Simulation summary

formula; space group; case; theory; remark; isotropic ¹¹⁹Sn hyperfine coupling constant A_iso [MHz]; axial component b of the tin-119 hyperfine tensor (A∥ = A_iso + 2b) [MHz]
rutile SnO2; P42/mnm; Al on Sn's site next to Ta on Sn's site, charge +1, spin 1/2, about Cs symmetry, nucleus: Sn with 6 O at 2.05 to 2.10 Å, 4.64 Å from the atom with the most spin, mean of 2 alike; DD-PBE0 on HSE06 geometries; the isotropic part lacks core polarization; 28.6; -1.57
monoclinic hafnium(IV) oxide; -; Ta–Sn defect pair (TaHf–SnHf), charge 0, spin 1/2, about C1 symmetry, nucleus: Sn with 7 O at 2.05 to 2.44 Å, part of the defect and with the most spin; DFT-HSE06; "this charge is never the stable one; the isotropic part lacks core polarization"; -24180; -60.1
c-elemental silicon; -; Sn–Pt defect pair (SnSi–PtSi), charge +1, spin 1/2, about Cs symmetry, nucleus: Sn with 3 Si at 2.55 to 2.56 Å and 1 Pt at 2.59 Å, part of the defect, 3.92 Å from the atom with the most spin; PBEsol on HSE06 geometries; the isotropic part lacks core polarization; 54.4; -8.62